Calculated properties

Sn2HfSe6 (R-3), (0001) biaxial strain, ε = +2%; HSE06+D3; lattice strain perpendicular to the (0001) planes: -1.399 %
C14 Os2Y, (0001) biaxial strain, ε = +1.2%; r2SCAN; lattice strain perpendicular to the (0001) planes: -1.612 %
Ge3Si6C (R3m), +2% biaxial strain in the (0001) plane; r2SCAN; lattice strain perpendicular to the (0001) planes: -0.702 %
ZrSeTe (P3m1), (0001) biaxial strain, ε = +1.2%; r²SCAN+rVV10; lattice strain perpendicular to the (0001) planes: -0.682 %
Pt3O8 (R-3), -1% biaxial strain in the (0001) plane; r2SCAN; lattice strain perpendicular to the (0001) planes: 0.627 %
NbTaSrBa3O9 (P3m1), (0001) biaxial strain, ε = +3%; HSE06; lattice strain perpendicular to the (0001) planes: -3.680 %
MnAl2TiO6 (R3), -1% biaxial strain in the (0001) plane; HSE06 (remark: not the ground state); lattice strain perpendicular to the (0001) planes: 0.677 %
Hf2CAs (P6_3/mmc), (0001) biaxial strain, ε = +1%; r2SCAN; lattice strain perpendicular to the (0001) planes: -0.635 %
ZnHg5Se5Te (P3), (0001) biaxial strain, ε = +1%; r2SCAN; lattice strain perpendicular to the (0001) planes: -0.800 %
PtAgKF6 (P312), (0001) biaxial strain, ε = +2%; r2SCAN; lattice strain perpendicular to the (0001) planes: -4.021 %
UCuSn (P63/mmc), +1% biaxial strain in the (0001) plane; PBEsol; lattice strain perpendicular to the (0001) planes: -0.955 %
AuCa2O2Cl (R-3m), (0001) biaxial strain, ε = -1%; HSE06; lattice strain perpendicular to the (0001) planes: 0.642 %